Calculated properties

With transition-state theory on PBEsol with r2SCAN+rVV10's prefactor, we obtain for a single Fe adatom at a B step (with a triangular microfacet) of Cu(111) (remark: the same calculation in r2SCAN+rVV10 missed its lab check on barriers; the prefactor is assumed, and may be tenfold off; only a scale, as the barrier is under 3 kT) a single-path rate of adatom descent at the step via atomic exchange at 100 °C of 1.2e+11 s⁻¹, a single-path rate of adatom descent at the step via atomic exchange at 250 °C of 2.8e+11 s⁻¹ and a single-path rate of adatom descent at the step via atomic exchange at 400 °C of 4.4e+11 s⁻¹.
With transition-state theory on PBEsol, we obtain for a lone Al adatom at a step of Rh(100) whose edge runs along a close-packed row (remark: the same calculation in r2SCAN+rVV10 missed its lab check on barriers; the prefactor is assumed, and may be tenfold off) a single-path rate of adatom descent at the step via atomic exchange at 25 °C of 1.1e-07 s⁻¹, a single-path rate of adatom descent at the step via atomic exchange at 100 °C of 0.0011 s⁻¹, a single-path rate of adatom descent at the step via atomic exchange at 250 °C of 37 s⁻¹ and a single-path rate of adatom descent at the step via atomic exchange at 400 °C of 12000 s⁻¹.
With transition-state theory on r2SCAN+rVV10, we obtain for a single Os adatom at a B-type step on Os(0001) (remark: this method missed its lab check on barriers; the prefactor is assumed, and may be tenfold off) a single-path rate of adatom descent at the step via atomic exchange at 25 °C of 0.066 s⁻¹, a single-path rate of adatom descent at the step via atomic exchange at 100 °C of 38 s⁻¹, a single-path rate of adatom descent at the step via atomic exchange at 250 °C of 54000 s⁻¹ and a single-path rate of adatom descent at the step via atomic exchange at 400 °C of 3e+06 s⁻¹.
Calculations on isolated Ta(ads) at step B (triangular microfacet) of Pt(111) with transition-state theory on r2SCAN+rVV10 with PBEsol's prefactor (remark: this method missed its lab check on barriers; the adatom is metastable, as it's lower once it enters or rearranges the surface; the slab's magnetism may be an artefact; the prefactor is assumed, and may be tenfold off) yield a single-path rate of adatom descent at the step via atomic exchange at 25 °C of 1.6e+11 s⁻¹.
With transition-state theory on PBEsol, we obtain for isolated Pt(ads) at step B (triangular microfacet) of Ti(0001) (remark: the same calculation in r2SCAN+rVV10 missed its lab check on barriers; the prefactor is assumed, and may be tenfold off) a single-path rate of adatom descent at the step via atomic exchange at 25 °C of 4.6e+07 s⁻¹, a single-path rate of adatom descent at the step via atomic exchange at 100 °C of 4e+08 s⁻¹, a single-path rate of adatom descent at the step via atomic exchange at 250 °C of 4.6e+09 s⁻¹ and a single-path rate of adatom descent at the step via atomic exchange at 400 °C of 1.8e+10 s⁻¹.
With transition-state theory on RPBE with PBEsol's prefactor, we obtain for a single Al adatom at a type-A step edge (square microfacet) of Pd(111) (remark: the same calculation in r2SCAN+rVV10 missed its lab check on barriers; the adatom is metastable, as it's lower once it enters or rearranges the surface; the slab's magnetism may be an artefact; the prefactor is assumed, and may be tenfold off; only a scale, as the barrier is under 3 kT) a single-path rate of adatom descent at the step via atomic exchange at 25 °C of 5.4e+11 s⁻¹, a single-path rate of adatom descent at the step via atomic exchange at 100 °C of 8.1e+11 s⁻¹, a single-path rate of adatom descent at the step via atomic exchange at 250 °C of 1.3e+12 s⁻¹ and a single-path rate of adatom descent at the step via atomic exchange at 400 °C of 1.7e+12 s⁻¹.
Calculations on a single Pd adatom at an A step (with a square microfacet) of Ag(111) with transition-state theory on RPBE with r2SCAN+rVV10's prefactor (remark: the same calculation in r2SCAN+rVV10 missed its lab check on barriers; the prefactor is assumed, and may be tenfold off) yield a single-path rate of adatom descent at the step via atomic exchange at 25 °C of 2.4e+09 s⁻¹, a single-path rate of adatom descent at the step via atomic exchange at 100 °C of 9.3e+09 s⁻¹ and a single-path rate of adatom descent at the step via atomic exchange at 250 °C of 4.3e+10 s⁻¹.